DFT results

Q: What does harmonic transition-state theory on rev-vdW-DF2 give for the reaction Rh(acac)(cod)* → Rh(cyclo[CCH2CH2CHCHCH2CH2CH])(acac)* + H* on Rh(211) precovered with 5.6 Al per nm² (1.78 nm² cell, acac: acetylacetonate, cod: 1,5-cyclooctadiene) (remark: this method missed its lab check on clean surfaces' barriers; it may split as it lands; may be too fast, as any rise to the separated fragments isn't counted)?
A: The log10 of the forward rate constant in s⁻¹ (200 °C) is 8.9, the log10 of the forward rate constant in s⁻¹ (300 °C) is 9.9 and the log10 of the forward rate constant in s⁻¹ (400 °C) is 10.6.

Q: What does LDA on r2SCAN+rVV10 geometries give for the Mo/o-ZrO$_{2}$/Mo stack in short circuit ((001)-oriented Pca2_1 film, (110)-oriented metal) (8 cation planes thick, bcc Mo strained to fit the film, abrupt single-domain model, polarization counted from cubic fluorite, with 1/2 H added for each outermost cation at its top interface, polarized toward the top interface) (remark: not checked against measurements)?
A: The shift of the top interface's electron barrier from the stoichiometric interface's is -0.05 eV.